* PtCuBe₄ [No. 216], (111) surface: r²SCAN E_surf 2.17 J m-2
* SrBi₆O₄(PO₄)₄ [No. 2], (001) surface: r²SCAN E_surf 0.58 J m-2
* Ge₃Te₂O₁₂ [No. 148], (112̄3) surface: r²SCAN E_surf 1.08 J m-2
* (C16H17ONSe)(C16H17O2N) [P1], (-111) surface: r²SCAN+D4 E_surf 0.12 J m-2
* IrGa [No. 12], (001) surface: r²SCAN E_surf 1.52 J m-2
* Ni3Sn [Pmmn], (201) surface, no spin: r²SCAN E_surf 1.64 J m-2
* Ba2TaGaAs4 [I-4], (310) surface: r²SCAN E_surf 0.50 J m-2
* YInS₂ [No. 194], (0001) surface: r²SCAN+rVV10 E_surf 0.22 J m-2
* Pt₂Sb₃ [No. 148], (112̄6) surface: r²SCAN E_surf 0.64 J m-2
* TaPt₃ [No. 59], (201) surface: r²SCAN E_surf 2.21 J m-2
* Sc₃HfSiO₄(AsO₄)₃ [No. 115], (110) surface: r²SCAN E_surf 1.05 J m-2
* Pb₂Mn₂O₇ [No. 227], (110) surface: r²SCAN E_surf 0.77 J m-2
* Hf2GaN [P63/mmc], (10-11) surface: r²SCAN E_surf 1.79 J m-2
* Fe2SiB2 [Cmmm], (111) surface: r²SCAN E_surf 1.37 J m-2
* HfIrAs [No. 189], (101̄1) surface: r²SCAN E_surf 1.06 J m-2
* Os₂Ir₇B [No. 187], (0001) surface: r²SCAN E_surf 2.22 J m-2